Calculated properties

With PBEsol, we obtain for the Mo_Nb defect in AlFeMnNb in No. 216 (sublattice concentration 1/8) a N(E) within ~0.4 eV of E_F of 0.916 states/eV per atom, a near-E_F spin polarization of -47.31 %, a total spin moment m_s of the cell of 6.621 Bohr magnetons and a maximum site-projected spin moment of 0.691 Bohr magnetons.
Calculations on the neutral Ta_Zr defect in Ta2Zr in No. 227 (zirconium-rich, 24 atoms/cell) with HSE06 (remark: doubtful: it includes the strain energy of another functional's geometry) yield a defect formation enthalpy ΔH_f of -0.29 eV.
With PBEsol, we obtain for a LiFrPo(100) slab in No. 129 (film 10.3 angstroms in thickness) a surface energy γ of 0.26 J/m^2.
With PBEsol, we obtain for Al3Cu2Ni3 in No. 2 an E_f of -0.41 eV atom⁻¹.
With r2SCAN+SOC, we obtain for the Lu_Au defect in L12-ordered CuAu3 (sublattice concentration 1/24) a N(E) within ~0.4 eV of E_F of 0.315 states/eV per atom.
With r2SCAN, we obtain for In4Mg7Ca3 in No. 2 a N(E) within ~0.4 eV of E_F of 0.437 states/eV per atom.
With RS-DDH, we obtain for the Te_Se defect in PtHf2S5Se in No. 156 (sublattice concentration 1/4) a computed largest E_g near the Fermi energy of 0.570 eV and a computed HOMO-LUMO energy gap ΔE_HL of 0.570 eV.
Calculations on the (010) surface of Sc6BiSe3 in P21/m (3.8 Å film) with r2SCAN yield a vacuum work function of 3.48 eV.
With PBEsol, we obtain for a (001)-oriented slab of GaNiO3 (film thickness ca. 9 Å, {0001} surface in the underlying hexagonal setting, Al substitution at the outermost Ga positions) an avg. NN distance r_NN of 1.853 angstrom, a thickness excluding van der Waals radii of 6.665 angstrom and a nearest-neighbor distance between a substituted site and the rest of the film of 1.745 angstrom.
Calculations on an Ag2GeSTe2(100) slab in No. 36 (film 6.5 angstroms in thickness) with HSEsol yield a VBM depth below vacuum of 5.71 eV.
With r2SCAN, we obtain for Au9MnTaHf in No. 139 (remark: doubtful) a total magnetic moment per atom of 0.54 Bohr magnetons per atom.
With PBEsol, we obtain for C substituting for O (next to 1 Nb) in KNbO3 in P4mm (1 in 18) (remark: doubtful: the cells may differ in a second way, such as a distortion that only some of them made, so their differences needn't come from the stated change) a computed largest E_g near the Fermi energy of 0.964 eV and a computed HOMO-LUMO energy gap ΔE_HL of 0.964 eV.